formula  symmetry  system  functional  remark  result
Zn₈S₆SeTe  R3m  -  r²SCAN  -  formation energy -0.89 eV per atom
Zn₃CdSSeTe₂  Cm  -  Stillinger-Weber (force field)  -  volume 26.1 Å³ per atom
SrCa₃S₄  P4/mmm  [110] axis strained by +1.5%, remaining dimensions unchanged  DD-r²SCANH  -  calculated smallest direct gap 4.222 eV
La₂CoGe  R3m  -  PET-OMat-S (machine-learned potential)  doubtful: the cell is unstable against strain in DFT  elastic constant C11 57.09 GPa; elastic constant C12 48.21 GPa; elastic constant C13 -2.10 GPa; elastic constant C33 41.44 GPa; elastic constant C44 -2.70 GPa